rhombohedral CsPaF6 (R-3) by HSE → calculated minimum direct energy gap 6.75 eV
rhombohedral Lu2Fe15Al2 (R-3m) by GGA-PBE → largest atom-resolved magnetic moment 2.13 Bohr magnetons, μ_0M_s 1.28 T, spin polarization ratio at the Fermi energy (absolute value) 24 %, energetic preference for ferromagnetism over the lowest-lying alternative ordering 46 meV per magnetic atom